When Mg on Hf's site next to Ti on Hf's site in HfO2 in Pca21 (charge -1, spin 1/2, about C1 symmetry, nucleus: O with 3 Hf at 2.05 to 2.15 Å, 2.76 Å from the atom with the most spin) is calculated with HSE06 hybrid DFT (remark: this charge is never the stable one; the electron may be partly the host's own), the isotropic ¹⁷O hyperfine coupling a is -5.15 MHz, the axial ¹⁷O hyperfine coupling b (A∥ = a + 2b) is -4.22 MHz, the quadrupole coupling eQVzz/h of ¹⁷O is 2.33 MHz, the field-gradient asymmetry η is 0.68, the net spin on the atom (in its Voronoi cell) is 0.021 electrons and the net s spin on the atom (in its PAW sphere) is 0.001 electrons.

When a Zr–H defect pair (Zr_Al–Hᵢ) in α-aluminum(III) oxide in R-3c, rhombohedral (charge -1, spin 1/2, about C1 symmetry, nucleus: O with 3 Al at 1.81 to 1.90 Å and 1 Zr at 2.11 Å, 2.11 Å from the atom with the most spin) is calculated with PBEsol on HSE06 geometries, the isotropic ¹⁷O hyperfine coupling a is 4.07 MHz, the axial ¹⁷O hyperfine coupling b (A∥ = a + 2b) is -5.58 MHz, the quadrupole coupling eQVzz/h of ¹⁷O is 2.31 MHz and the net spin on the atom (in its Voronoi cell) is 0.062 electrons.